Simulation summary

- reaction Hf(CpH)(NH2)Cl2* → Hf(CpH)Cl2* + NH2* on Hf/N-terminated HfN(100): rev-vdW-DF2 r(Hf···N) of the scissile bond in the transition structure 2.99 Å, abs(ν_imag) at the TS, rigid slab 184 cm⁻¹, net atomic Bader charges summed over the adsorbate in the transition state -1.30 e, E_ZPE(TS) − E_ZPE(IS) -0.04 eV